Calculated properties

At the optB88-vdW//r2SCAN+rVV10 level, the reaction 2 SiC4H11O3* → SiC4H12O3* + C4H9 + SiHO3* at a full inhibitor layer of butyltrihydroxysilane (bound by Si(nBu)(OH)3 → SiC4H11O3* + ½ H2; 5.6 per nm²) on clean TiN (100) facet (cell footprint 1.78 nm²) (remark: r2SCAN+rVV10 missed its lab check on layers' densities and losses; other bonds change too) shows an activation energy of 3.23 eV.